Task: estimate the DFT-LDA result for Cs2K2HgSb2 in R-3m.
Answer: Θ_D (elastic) 102.8 K

Task: estimate the GGA-PBEsol result for Li2CaGeSe4 in I-42m.
Answer: Θ_D (elastic) 238.7 K